| Formula | Space group | System | Method | Remark | Result |
|---|---|---|---|---|---|
| Zr | P63/mmc | interstitial O, most stable site, O next to 6 Zr, O taken from O2 gas | RPBE on rescaled r2SCAN geometries | the same calculation in r2SCAN missed its lab check on heats of solution | heat of solution without zero-point correction -5.07 eV; ΔE_sol (with r2SCAN ZPE correction) -5.04 eV |
| TiC | Fm-3m | Pt on Ti's site | optB86b-vdW on r2SCAN geometries | not checked against measurements | E_sol(Pt), μ_Pt = E_bulk(Pt), μ_Ti = E_bulk(Ti) 4.61 eV |
| TiN | Fm-3m | interstitial Al | RPBE on r2SCAN geometries | not checked against measurements | solution energy of Al relative to bulk Al 7.68 eV |
| a-SiO2 with a low mass density | - | one H2 molecule, deepest energy well in a single cell, centered 2.75 Å from the closest atom of the undisturbed matrix, with a closest contact of 2.54 Å between H and O | r2SCAN+rVV10 | not checked against measurements; the glass is a bond-switching model | incorporation energy relative to the isolated gas species (negative if bound) -0.10 eV; vibrational zero-point contribution to the solution energy E_sol 0.08 eV |